- Mg2SnSe6O, ultrathin sheet: r2SCAN+D3(BJ) (remark: doubtful) valence band maximum below the vacuum level 6.4 eV
- AlB3N4 [Imm2]: PBE+D3(BJ) enthalpy of formation -0.8 eV per atom
- InTe, ultrathin sheet: PBEsol electron affinity (EA) 3.8 eV
- Al6PAs5 [Pm]: r2SCAN cell volume per atom 22 Å^3/atom
- In2AlP3 [P3m1, #156]: PBEsol Debye characteristic temperature from elastic data 342.0 K
- Si2CN4 [Aea2, #41], biaxial ε∥ = -2.4%, (001) plane: HSE06@PBE calculated minimum direct band gap 5.992 eV
- VCoSi [F-43m, #216], biaxial ε∥ = -3%, (001) plane: WC harmonic mean of the directional hole effective masses 0.619 m0
- Li3SrAlTe4 [P-43m, #215]: SevenNet-0+D3(BJ) (machine-learned potential) bulk modulus 26 GPa